Formula & Symmetry & Case & Functional & Remark & Highest-frequency Γ mode without LO–TO splitting [cm^-1] \\
\hline
Ta$_2$Ag & P4/nmm, no. 129 & - & GGA-PBEsol & without LO-TO splitting & 182 \\
Na2GaI3 & Immm & - & GGA-PBEsol & without LO-TO splitting & 138 \\
AgCuHgSnS$_4$ & I$\bar{4}$, no. 82 & - & r²SCAN & without LO-TO splitting & 334 \\
Nb$_3$TaMo$_4$ & P4/mmm, no. 123 & - & MACE-MPA-0 (machine-learned potential) & without LO-TO splitting & 249 \\
Ti$_3$AlC & Pm$\bar{3}$m, no. 221 & -1.2% isotropic strain within the (001) plane & WC & without LO-TO splitting & 742 \\
ScCd$_3$AlO$_6$ & R3m, no. 160 & under 8 GPa & r²SCAN & without LO-TO splitting & 754 \\
Sc$_2$B & P$\bar{3}$m1, no. 164 & lattice fixed to that of Sc$_2$C & r2SCAN+D3(BJ) & without LO-TO splitting & 559 \\
Ti2VSi3 & Amm2 & -0.8% biaxial strain in the (100) plane & PET-OMat-S (machine-learned potential) & without LO-TO splitting & 392 \\
RbTlO & R3m, no. 160 & - & HSE12s+SOC & without LO-TO splitting & 352 \\
LaPtSn & P$\bar{6}$m2, no. 187 & -1.2% isotropic strain within the (11$\bar{2}$0) plane & HSE & without LO-TO splitting & 178 \\
Cd$_2$ZnSe$_3$ & I$\bar{4}$m2, no. 119 & - & GGA-PBEsol & without LO-TO splitting & 205 \\
GaAl4P2As3 & I-4m2 & - & PET-OMat-S (machine-learned potential) & without LO-TO splitting & 424 \\